First-principles data

* TaNbB4 [Pmmm]: RPA@r2SCAN total energy with respect to the P6/mmm-ordered phase -5.553 meV per atom
* Mn2MoN [R3m], ε_biax = +2% in the (11-20) plane, all other strains zero: HISS (remark: doubtful: the cells may be in different spin or electronic states, so their differences needn't come from the stated change) net magnetization 1.71 Bohr magnetons per atom
* Ga2Al3InN6 [P1]: HSE06 lowest photon energy hν with α ≥ 10 μm⁻¹ 4.365 eV, R(589 nm) 15.34 %, real part of the complex refractive index at 589 nm 2.287, k at 589 nm 0.000, real part of the complex refractive index at 193 nm 2.783, k at 193 nm 0.616
* W6Si3C2N [P2], +0.5% equibiaxial strain in (001): SCAN density of states within about 0.4 eV of the Fermi energy 0.431 states/eV per atom